Simulation summary

We ran ωB97M-V//ωB97X-D3(BJ) on the appearance of S⁺ from gas-phase SCl under electron impact (co-products: Cl + 2 e⁻) (remark: not checked against measurements) and found that its thermochemical onset at 0 K is 13.39 eV.
We ran r²SCAN-D4//ωB97X-D3(BJ) on the gas-phase dissociative ionization e⁻ + PMe2(SMe) → PMe2 + SMe⁺ + 2 e⁻ (remark: not checked against measurements) and found that its thermochemical onset at 0 K is 11.78 eV.
We ran B2GP-PLYP-D3(BJ)//ωB97X-D3(BJ) on the dipolar dissociation (DD) channel e⁻ + WCl$_4$(NH$_2$) → Cl⁻ + [WCl$_3$(NH$_2$)]⁺ + e⁻ (gas phase) (remark: not checked against measurements) and found that its thermochemical onset at 0 K is 7.18 eV.
When the electron-attachment-induced cleavage of vapor-phase BiF$_4$ into neutral BiF$_3$ and the atomic fluorine anion is calculated with ωB97M-V//ωB97X-D3(BJ) (remark: not checked against measurements), the thermochemical onset at 0 K is -2.39 eV.
We ran CCSD(T)//ωB97X-D3(BJ) on the gas-phase ion-pair formation e⁻ + Mg(NH2) → Mg⁺ + NH2⁻ + e⁻ (remark: not checked against measurements) and found that its thermochemical onset at 0 K is 8.83 eV.
We ran B2GP-PLYP-D3(BJ)//ωB97X-D3(BJ) on the gas-phase dissociative ionization e⁻ + GaMe(NiPr2) → Ga(NiPr2)⁺ + CH3 + 2 e⁻ (remark: not checked against measurements) and found that its thermochemical onset at 0 K is 8.13 eV.
We ran B2GP-PLYP-D3(BJ)//ωB97X-D3(BJ) on the gas-phase dissociative electron attachment e⁻ + Rh(MeCp)(CO)2 → Rh(CO)2⁻ + MeCp (remark: not checked against measurements) and found that its thermochemical onset at 0 K is 1.56 eV.
When the gas-phase dissociative ionization e⁻ + InMe(nBu) → InMe⁺ + nBu + 2 e⁻ is calculated with PBE0-D3(BJ)//ωB97X-D3(BJ) (remark: not checked against measurements), the thermochemical onset at 0 K is 8.21 eV.
When the electron-attachment-induced cleavage of vapor-phase RuF(CO) into neutral Ru(CO) and the atomic fluorine anion is calculated with ωB97M-V//ωB97X-D3(BJ) (remark: not checked against measurements), the thermochemical onset at 0 K is 0.99 eV.
We ran ωB97M-V//ωB97X-D3(BJ) on the gas-phase dissociative ionization e⁻ + NbF5(C2H4) → NbF4(C2H4) + F⁺ + 2 e⁻ (remark: not checked against measurements) and found that its thermochemical onset at 0 K is 22.53 eV.
When the gas-phase dissociative ionization e⁻ + c-C4H8 → C4H7 (SMILES [CH]1CCC1) + H⁺ + 2 e⁻ (parent molecule: cyclobutane) is calculated with r²SCAN-D4//ωB97X-D3(BJ), the thermochemical onset at 0 K is 17.56 eV.
When the gas-phase dissociative ionization e⁻ + Si(OEt) → Si⁺ + OEt + 2 e⁻ is calculated with CCSD(T)//ωB97X-D3(BJ) (remark: not checked against measurements; a structure keeps a stray imaginary mode), the thermochemical onset at 0 K is 12.66 eV.